Simulation summary

NaNdF₄ in P3, no. 143 by r2SCAN0 -> crystal density 5.17 g/cm³, formation energy with respect to competing phases -16 meV atom⁻¹
MnGeSb₂ in I4̄2d, no. 122 by r2SCAN+rVV10 -> crystal density 5.24 g/cm³, formation energy with respect to competing phases 179 meV atom⁻¹, cohesive energy 3.21 eV/atom
Rb₂BaTe₂O₈ in R3̄m, no. 166 by r2SCAN -> crystal density 4.72 g/cm³, formation energy with respect to competing phases 30 meV atom⁻¹, cohesive energy 4.06 eV/atom
Co₁₀Be₁₁Al₅ in P4/mmm, no. 123 by r2SCAN -> crystal density 5.55 g/cm³, formation energy with respect to competing phases 44 meV atom⁻¹, cohesive energy 4.41 eV/atom, density of states at the Fermi level 0.23 per eV per atom
Fe₄SnSe₃S₂ in P1̄, no. 2 by r2SCAN+rVV10 -> crystal density 4.91 g/cm³, formation energy with respect to competing phases 23 meV atom⁻¹, cohesive energy 4.18 eV/atom
MoFe₃Au₃ZnSn in P4mm, no. 99 by r2SCAN -> crystal density 12.05 g/cm³, formation energy with respect to competing phases 100 meV atom⁻¹, cohesive energy 3.84 eV/atom, density of states at the Fermi level 0.48 per eV per atom
Ba₂BiCoO₅ in P2₁/c, no. 14 by r2SCAN+U -> crystal density 6.80 g/cm³, formation energy with respect to competing phases 24 meV atom⁻¹
Tm₂Cr₂O₇ in Cm, no. 8 by r2SCAN+U -> crystal density 6.13 g/cm³, formation energy with respect to competing phases 92 meV atom⁻¹
AlV₂O₄ in C2/m, no. 12 by r2SCAN+U -> crystal density 4.53 g/cm³, formation energy with respect to competing phases -48 meV atom⁻¹, density of states at the Fermi level 0.06 per eV per atom
CoAgSnGe₂ in Pmmn, no. 59, treated as non-magnetic by r2SCAN -> crystal density 8.13 g/cm³, cohesive energy 3.67 eV/atom, density of states at the Fermi level 0.397 per eV per atom
TaNb₂Te₅ in C2/m, no. 12 by rev-vdW-DF2 -> crystal density 8.17 g/cm³, density of states at the Fermi level 0.49 per eV per atom
Au₂Sn₂O₃ in Pmn2₁, no. 31 by r2SCAN+rVV10 -> crystal density 10.73 g/cm³, formation energy with respect to competing phases 46 meV atom⁻¹, cohesive energy 4.53 eV/atom, density of states at the Fermi level 0.11 per eV per atom
InAlO in Imma, no. 74 by r2SCAN -> crystal density 5.00 g/cm³, formation energy with respect to competing phases 699 meV atom⁻¹, cohesive energy 4.08 eV/atom, density of states at the Fermi level 0.21 per eV per atom
Ni₄BeSi₇ in P4̄3m, no. 215 by r2SCAN -> crystal density 4.85 g/cm³, formation energy with respect to competing phases -12 meV atom⁻¹, cohesive energy 4.98 eV/atom, density of states at the Fermi level 0.16 per eV per atom
AgZn3O4 in P42/mnm by r2SCAN -> crystal density 6.11 g/cm³, formation energy with respect to competing phases 96 meV atom⁻¹, cohesive energy 3.48 eV/atom
Sn3S5 in Pnma by r2SCAN+rVV10 -> crystal density 4.33 g/cm³, formation energy with respect to competing phases 32 meV atom⁻¹, cohesive energy 3.71 eV/atom
InMo3N5 in P4/mmm by r2SCAN -> crystal density 6.74 g/cm³, formation energy with respect to competing phases 318 meV atom⁻¹, cohesive energy 4.94 eV/atom, density of states at the Fermi level 0.29 per eV per atom
Fe₂F₅ in C2/c, no. 15 by r2SCAN+U -> crystal density 3.71 g/cm³, formation energy with respect to competing phases 38 meV atom⁻¹
YWO₄ in Cmmm, no. 65 by r2SCAN+U -> crystal density 7.13 g/cm³, formation energy with respect to competing phases 74 meV atom⁻¹
LaSc2Ge3 in P-1 by r2SCAN -> crystal density 5.63 g/cm³, formation energy with respect to competing phases 26 meV atom⁻¹, cohesive energy 4.83 eV/atom, density of states at the Fermi level 0.46 per eV per atom
BeB₂O₄ in Pc, no. 7 by r2SCAN -> crystal density 3.20 g/cm³, formation energy with respect to competing phases 37 meV atom⁻¹, cohesive energy 6.60 eV/atom
Ca₂FeNbO₆ in C2/c, no. 15 by r2SCAN -> crystal density 4.61 g/cm³, formation energy with respect to competing phases 29 meV atom⁻¹, cohesive energy 6.07 eV/atom
NiSc₂O₅ in C2/c, no. 15 by r2SCAN+U -> crystal density 4.45 g/cm³, formation energy with respect to competing phases 142 meV atom⁻¹
Cu₂O(SeO₃) in P2₁3, no. 198 by r2SCAN+rVV10 -> crystal density 5.15 g/cm³, cohesive energy 4.01 eV/atom
SbTe₃ in Cmcm, no. 63 by r2SCAN+rVV10 -> crystal density 6.75 g/cm³, formation energy with respect to competing phases 145 meV atom⁻¹, cohesive energy 2.51 eV/atom, density of states at the Fermi level 0.52 per eV per atom
Sr₅PtC₂S₂ in Cm, no. 8 by r2SCAN -> crystal density 4.24 g/cm³, cohesive energy 4.79 eV/atom, density of states at the Fermi level 0.128 per eV per atom
Pd2AuGaO5 in P21/m by r2SCAN+rVV10 -> crystal density 8.27 g/cm³, formation energy with respect to competing phases 68 meV atom⁻¹, cohesive energy 4.20 eV/atom
CsNiO₂ in I4̄2d, no. 122 by r2SCAN+U -> crystal density 5.27 g/cm³, formation energy with respect to competing phases 79 meV atom⁻¹
Zn3CoTaN4 in Pm by r2SCAN -> crystal density 7.09 g/cm³, formation energy with respect to competing phases 96 meV atom⁻¹, cohesive energy 4.41 eV/atom, density of states at the Fermi level 0.06 per eV per atom
LiAl(CO₃)₂·10H₂O in P1̄, no. 2 by r2SCAN+rVV10 -> crystal density 1.85 g/cm³, cohesive energy 4.15 eV/atom
La₂CoN₂ in I4/mmm, no. 139 by r2SCAN -> crystal density 7.03 g/cm³, cohesive energy 5.60 eV/atom, density of states at the Fermi level 0.336 per eV per atom
FeInSn₂ in P3̄m1, no. 164, treated as non-magnetic by r2SCAN -> crystal density 7.89 g/cm³, cohesive energy 3.13 eV/atom, density of states at the Fermi level 0.77 per eV per atom